Calculated properties

Q: What does r2SCAN+rVV10//rev-vdW-DF2 give for Co(CO)$_4$ adspecies on the Si termination of CoSi$_2$(111) (remark: the same calculation in rev-vdW-DF2 missed its lab check)?
A: The adsorption energy, with more negative values meaning stronger binding is -2.08 eV and the ΔE$_{form}$ (ref. Co(s), CH$_4$(g), H$_2$O(g), H$_2$(g)) is 7.75 eV.

Q: What does RPBE-D3//r2SCAN+rVV10 give for SiH3Me adsorbed on α-cristobalite SiO2(101) with 4.9 single silanols per nm² (coverage 0.61 per nm², intact) (remark: the same calculation in r2SCAN+rVV10 missed its lab check)?
A: The E$_{ad}$ (negative values indicate attraction to the surface) is -0.29 eV.

Q: What does r2SCAN+rVV10 give for the RuO$_4$ adsorption complex on Si$_{0.5}$Ge$_{0.5}$(100)-(2x1) at an hydrogen coverage of one atom per dimer atom (0.82 intact molecules per nm²) (remark: not checked against measurements; the gap nearly closes, so it's sensitive to the cell and method; one random arrangement of the alloy; at best metastable, as a reacted form is lower in r2SCAN+rVV10; a bond of the surface opens)?
A: The E$_{ad}$ (negative values indicate attraction to the surface) is -3.27 eV.

Task: estimate the rev-vdW-DF2//r2SCAN+rVV10 result for CF$_3$ on fluorinated monoclinic HfO$_2$($\bar{1}$11) with 18.3 F/nm² (0.76 intact molecules per nm²) (remark: not checked against measurements; the surface is metastable, as it has a lower form).
Answer: E$_{ad}$ (negative values indicate attraction to the surface) -0.17 eV

Task: estimate the HSE06-D3//r2SCAN+rVV10 result for pyrrole adsorbed on β-Si3N4(0001) with 6.0 NH2 and 6.0 NH per nm² (0.67 intact molecules per nm²) (remark: not checked against measurements).
Answer: E$_{ad}$ (negative values indicate attraction to the surface) -0.58 eV

Q: What does RPBE-D3//r2SCAN+rVV10 give for WF$_6$ on amorphous Al$_2$O$_3$ (7.2 F per nm²) (0.90 intact molecules per nm²) (remark: not checked against measurements; one small patch, and a learned potential made the glass; the surface is metastable, as it has a lower form; a bond of the surface opens)?
A: The E$_{ad}$ (negative values indicate attraction to the surface) is -1.31 eV.

Q: What does optB88-vdW//rev-vdW-DF2 give for the N$_2$O/Cu(111) adsorption system (remark: the same calculation in rev-vdW-DF2 missed its lab check)?
A: The adsorption energy, with more negative values meaning stronger binding is -0.20 eV and the formation energy relative to NH$_3$(g), H$_2$O(g) and H$_2$(g) is 4.09 eV.

Task: estimate the r2SCAN+rVV10//rev-vdW-DF2 result for SiH4 adsorbed on Si-terminated IrSi(011) (axes b < a < c) (remark: the same calculation in rev-vdW-DF2 missed its lab check; some starts fell apart, so it may be short-lived).
Answer: adsorption energy, with more negative values meaning stronger binding -0.28 eV

Task: estimate the ωB97M-V//r2SCAN+rVV10 result for tricarbonyl(2,3-dimethylbutadiene)ruthenium adsorbed on Si(100)-(2×1), with one Cl on each dimer atom (0.85 intact molecules per nm²) (remark: not checked against measurements).
Answer: E$_{ad}$ (negative values indicate attraction to the surface) -0.58 eV

Q: What does r2SCAN+rVV10 give for MeOH adsorbed on fluorinated rutile TiO2(110), with 5.2 terminal F and 5.2 bridging F per nm² (0.87 intact molecules per nm²) (remark: not checked against measurements; depends on the slab's thickness; the surface is metastable, as it has a lower form)?
A: The E$_{ad}$ (negative values indicate attraction to the surface) is -0.60 eV.

Task: estimate the rev-vdW-DF2 result for CO adsorbed on Rh(111) precovered with 4.0 CHC per nm² (1.01 nm² cell) (remark: this method missed its lab check on clean surfaces; the surface itself rearranges).
Answer: adsorption energy, with more negative values meaning stronger binding -2.26 eV and weakening of adsorption relative to the clean surface (positive if weaker) -0.16 eV

Task: estimate the r2SCAN+rVV10 result for AlMe2Cl adsorbed on bare β-Mo2N(001) (0.69 intact molecules per nm²) (remark: this method missed its lab check; counts from the monomer, though the vapour can be largely dimers; the surface is metastable, as it has a lower form).
Answer: E$_{ad}$ (negative values indicate attraction to the surface) -2.77 eV

Q: What does r2SCAN+rVV10//rev-vdW-DF2 give for a single Cl atom bound to the Co/Si-terminated CoSi(100) slab already bearing 10.2 O adatoms per nm² (cell cross-section 1.17 nm^2) (remark: the same calculation in rev-vdW-DF2 missed its lab check on clean surfaces; the surface itself rearranges; the energy of spin polarization is rev-vdW-DF2's; the layer rearranges into a lower form than its reference; the layer has a lower arrangement that the search missed; may include a further rebuilding of the surface; the slab's lower magnetic state isn't used)?
A: The adsorption energy, with more negative values meaning stronger binding is -3.89 eV.

Q: What does RPBE//rev-vdW-DF2 give for atomic Cl adsorbed on Si-terminated tetragonal MoSi2(112) (remark: the same calculation in rev-vdW-DF2 missed its lab check)?
A: The adsorption energy, with more negative values meaning stronger binding is -3.45 eV and the formation energy referenced to gas-phase HCl and H$_2$ is -1.25 eV.

Task: estimate the RPBE-D3//r2SCAN+rVV10 result for NH3 adsorbed on fluorinated bixbyite Y2O3(111), with 3.1 bridging F per nm² (coverage 0.52 per nm², intact) (remark: not checked against measurements).
Answer: E$_{ad}$ (negative values indicate attraction to the surface) -0.96 eV

Task: estimate the rev-vdW-DF2 result for adsorbed SiBrCl$_3$ on Si-terminated tetragonal WSi$_2$(112) (remark: this method missed its lab check).
Answer: adsorption energy, with more negative values meaning stronger binding -0.45 eV and ΔE$_f$ [HCl(g)/SiH$_4$(g)/HBr(g)/H$_2$(g) reference] -3.56 eV